PBEsol predicts that Ti3Pd2 [P4/mmm] has a bulk modulus of 160 GPa.
HSE06 predicts that LaPt4Ni [P6/mmm] has an elastic constant C33 of 321.3 GPa, an elastic constant C44 of 77.90 GPa, a Poisson's ratio (Hill average) of 0.320, a longitudinal speed of sound in a polycrystal of 4.337 km/s, a transverse speed of sound in a polycrystal of 2.230 km/s and an elastic Debye temperature of 285.7 K.
PBEsol predicts that a film with its surfaces parallel to the (101) planes of LaRu2Sb2 (thickness ≈ 8 Å, indices referred to the ordered cell, P substituted for the outermost Sb) has a density of states within about 0.2 eV of the Fermi level of 0.937 states/eV per atom.
rMS-RPBEl gives the (10-11) surface of Mg8ScPt6 [R-3] (12.3 Å film) a work function of 3.55 eV.
r2SCAN gives Ba3Ga2 [C2/c] a formation energy of -0.40 eV per atom.
r2SCAN predicts that ScTi2Ga4 [I4/mmm] has a lattice constant a of 6.567 Å, a lattice constant c of 5.432 Å, a density of 5.949 g/cm³, a mean distance to the nearest neighbour of 2.670 Å and a shortest distance between two atoms of 2.616 Å.
HSE06 gives Va_{Nb}^× (6-fold site) in a sheet of Nb2CSSe (35-atom supercell) a density of states within about 0.4 eV of the Fermi level of 0.216 states/eV per atom.
r2SCAN gives a (110)-oriented Ag2HgGeSe2Te2 surface [Fmm2] (film 6.1 angstroms in thickness) (remark: doubtful: the cells may differ in a second way, such as a distortion that only some of them made, so their differences needn't come from the stated change) an ionization potential of 5.57 eV.
WC predicts that Va_{Ge}^× in HfCoGe [P4/nmm] (24 atoms per supercell, pure elements as reference) (remark: doubtful: it includes the strain energy of another functional's geometry) has a formation energy of 3.55 eV.
PBEsol gives a (010)-oriented NbVC surface [C2/m] (film 7.5 angstroms in thickness) a surface energy of 3.23 J/m².
GW (G0W0@HSE06) gives Li2SiF6 (lithium hexafluorosilicate) [P321] a theoretical band gap of 13.84 eV.
r2SCAN gives B_{i}^× in Ba2Pd3AgSb4 [P-4m2] (30 atoms per supercell, pure elements as reference) a formation energy of 1.68 eV.
r2SCAN+SOC gives HfNb5C4 [C2/m] a formation energy of -0.70 eV per atom.
PET-MAD-S 1.6+D3(BJ) (machine-learned potential) predicts that HfPtS4 [C2/m] has a volume of 20.7 Å³ per atom.
AM05 gives CaZrNb2O8 [I-4m2] a theoretical band gap of 3.18 eV.
r2SCAN gives the (100) surface of WVO4 [Pmn21] (4.2 Å film) a net magnetic moment of 0.06 μB per atom.
LDA (VWN) gives NbPtAu [Cmcm] a density of states within about 0.2 eV of the Fermi level of 0.604 states/eV per atom.
PBEsol gives a (11-20)-oriented MgY2GeO6 surface [R-3] (film 10.8 angstroms in thickness) an ionization potential of 6.31 eV.
optB86b-vdW gives MgRh6Si4 [P-6m2] a density of states within about 0.4 eV of the Fermi level of 0.389 states/eV per atom.
HSE06 predicts that Zr_{Mo}^× in Zr3MoC2N2 [P1] (32-atom supercell) has a density of states within about 0.4 eV of the Fermi level of 0.209 states/eV per atom.
vdW-DF-C09 gives a neutral Ir-on-W antisite (site 2 of 2) in WIrRh2 [Amm2] (32-atom cell, from the pure elements) (remark: doubtful: it includes the strain energy of another functional's geometry) a formation energy of 1.64 eV.
r2SCAN gives Va_{Cd}^× (site 2 of 5) in Cd5Zn2S6Se [R3m] (42-atom supercell) a mean outward shift of the defect site's first shell of neighbours of -0.140 Å and a largest shift of a host atom of 0.161 Å.
MS2 predicts that ordered Ag2Mo0.5W0.5O4 [F-43m] (remark: doubtful: it includes the strain energy of another functional's geometry) has a formation energy of -1.17 eV per atom.
TPSS gives Va_{Mo}^× in Zr2MoSi2 [P4/mbm] (30 atoms per supercell, pure elements as reference) (remark: doubtful: it includes the strain energy of another functional's geometry) a formation energy of 2.60 eV.
HSE06 gives Al_{Ag}^× (next to 2 Ag, 5 Al and 5 Co) in Co3Ag2Al3 [C2] (32 atoms per supercell, pure elements as reference) (remark: doubtful: it includes the strain energy of another functional's geometry) a formation energy of -1.00 eV.
r2SCAN predicts that Va_{Ba}^× (8-fold site) in Ba5Au2Ga [I4/mcm] (32 atoms per supercell, pure elements as reference) has a formation energy of 0.89 eV.
r2SCAN gives InGaAl4As6 [Cm] a volume of 23.7 Å³ per atom.
r2SCAN+D3(BJ) predicts that C substituting for N (site 4 of 4) in Mg2SnSiN4 [P21] (1 in 16) (remark: doubtful) has a theoretical widest gap near the Fermi level of 1.208 eV.
PBEsol gives ordered In0.5Ga0.5VO4 [P2] a hole mass (harmonic mean over directions) of 1.106 m_e and an energy of mixing from InVO4 and GaVO4 in the P2/c structure of 13.70 meV/atom.
PBEsol predicts that TiTa2Si2 [P4/mbm] has a volume of 15.2 Å³ per atom.
r2SCAN predicts that Al_{Hg} (next to 1 S and 3 Se) in Cd4Hg2S5Se [P3m1] (1 in every 6 substituted) has a theoretical widest gap near the Fermi level of 0.777 eV and a theoretical gap between filled and empty levels of 0.000 eV.
HSE12s predicts that a (110)-oriented CaBiS2Br surface [C2/m] (film 7.7 angstroms in thickness) has a theoretical smallest direct gap of 3.052 eV.